DFT results

r2SCAN+rVV10 gives a surface O atom (bonded to H and 2 Al, and to Al of the adsorbate; donating 2 H bonds to O; 0.1 Å above the adsorbate-free surface's top heavy atom) beside the adsorbed product of the step O-AlMe2* + H2O → O-AlMe(OH)* + CH4 (earlier: AlMe3 monomer binds at O-H and loses Me as CH4) on α-Al2O3 (0001) (hydroxylated, bridging OH: 15.3 nm⁻²) (adsorbate coverage of 0.73 per nm²) (remark: the product may have lower forms) a d(O–H) of 0.99 Å, a length of the shortest oxygen–aluminum bond of 1.86 Å, a maximum bond distance r_max(O–Al) of 2.20 Å, a length of the O-Al bond to the adsorbed species of 1.91 Å and a shortest H···O distance as hydrogen-bond donor of 1.94 Å. r2SCAN+rVV10 gives an O atom (in C6H20HfN3O3Sn; bonded to H and Hf; one of 2 alike) of the adsorbed product of the step Hf-O-H* + Sn(NMe2)4 → Hf-O-Sn(NMe2)3* + HNMe2 (earlier: HfCl4 binds at O-H and loses Cl as HCl, then H2O replaces the grafted group's Cl with OH, releasing HCl (three times)) on (101) surface of α-cristobalite SiO2 with a single-silanol density of 4.9 nm⁻² (adsorbate coverage of 0.61 per nm²) (remark: the product may have lower forms) a d(O–H) of 0.96 Å, a d(O–Hf) of 1.94 Å and a height relative to the topmost heavy atom of the surface before adsorption of 2.7 Å. r2SCAN+rVV10 gives an O atom (bonded to H and C, and to Hf of the surface) of intact adsorbed EtOH on non-crystalline HfO2 carrying 6.7 OH per nm² of surface (adsorbate coverage of 0.84 per nm²) (remark: one small patch, and a learned potential made the glass) a d(O–H) of 0.97 Å, a d(O–C) of 1.45 Å, an adsorbate–surface O–Hf bond length of 2.40 Å and a height relative to the topmost heavy atom of the surface before adsorption of -1.4 Å.